| crystal | space group | theory | heat of formation [eV per atom] |
|---|---|---|---|
| ZnHoPO | R-3m | r²SCAN | -2.12 |
| Bi₂MgScBa | I-4m2 | r2SCAN+rVV10 | -0.79 |
| VSr₂N₃ | Cmcm | r²SCAN | -1.27 |
| MoNb₇ | I4/mmm | r²SCAN | -0.03 |
| InAg₆La₂ | P-3m1 | r²SCAN | -0.26 |
| Sr4NiRh3O12 | Im-3m | r2SCAN+U | -1.88 |
| La6Sb2AsTe3 | C2/m | r2SCAN+rVV10 | -1.78 |
| VK₂RbF₆ | P2₁/c | r2SCAN+U | -3.15 |
| NdYb3S6 | P21/m | r2SCAN+rVV10 | -2.16 |
| Mo₃Ho₂Si₄ | P2₁/c | r²SCAN | -0.71 |
| Ti₃ZrAs₄ | P3m1 | r²SCAN | -1.12 |
| In₃Au₂CuY₂Ca | Amm2 | r²SCAN | -0.73 |